Calculated properties

a-InGaZnO4, O atom (bonded to 1 In and 3 Zn; 2.84 Å from the defect) at interstitial H (charge -1; as a hydroxyl; nearest metals Zn at 2.5 Å, Ga at 2.7 Å, Zn at 2.7 Å, In at 2.8 Å and Zn at 2.8 Å) / HSE06 on r2SCAN geometries (remark: such values missed their lab check; a learned potential made the glass; metals trap two of the electrons, and in HSE06 such forms are almost never as stable as charge +1; includes a lasting rearrangement of the glass) / quadrupole coupling C_Q of ¹⁷O: 1.28 MHz